Simulation summary

With HSE06, we obtain for a Ga vacancy (V_Ga) in zincblende GaP (F-43m) (charge 0, spin 3/2, about Td symmetry, nucleus: Ga with 4 P at 2.36 Å, 7.16 Å from the atom with the most spin, mean of 4 alike) (remark: the isotropic part lacks core polarization) a principal ⁶⁹Ga hyperfine value (smallest in size) of -0.71 MHz, a principal ⁶⁹Ga hyperfine value (middle in size) of -0.76 MHz and a principal ⁶⁹Ga hyperfine value (largest in size) of -0.76 MHz.